[r2SCAN+rVV10] Br1 Nd1 S1 (P2₁/c, monoclinic), absolute temperature 300 K: third- to second-order force ratio F3/F2 in percent at classical thermal displacements = 18, 100 × τ_4ph⁻¹/τ_total⁻¹ for heat-carrying modes = 8, wave-like tunneling share of κL in percent = 7